{"formula": "TlBS2", "sg": "R-3c", "case": "(01-12) surface", "xc": "r2SCAN+rVV10", "specific surface energy [J/m²]": 0.3}
{"formula": "antifluorite distrontium silicide", "case": "(111) face", "xc": "r2SCAN meta-GGA", "specific surface energy [J/m²]": 0.5}
{"formula": "Zr4N", "sg": "P-3m1, no. 164", "case": "(01-13) face", "xc": "r2SCAN meta-GGA", "specific surface energy [J/m²]": 1.8}
{"formula": "PrAgZn", "sg": "Imm2, no. 44", "case": "(031) face", "xc": "r2SCAN meta-GGA", "specific surface energy [J/m²]": 1.0}
{"formula": "Ag2ZnSiTe3S", "sg": "Cm, no. 8", "case": "(010) face", "xc": "r2SCAN meta-GGA", "specific surface energy [J/m²]": 0.4}
{"formula": "ScMgSbTe", "sg": "P63mc, no. 186", "case": "(20-21) face", "xc": "r2SCAN+rVV10", "specific surface energy [J/m²]": 0.8}
{"formula": "NdBrF2", "sg": "R-3m, no. 166", "case": "(0001) face", "xc": "r2SCAN+rVV10", "specific surface energy [J/m²]": 0.1}
{"formula": "AgGe2As3", "sg": "Cc, no. 9", "case": "(101) face", "xc": "r2SCAN meta-GGA", "specific surface energy [J/m²]": 0.5}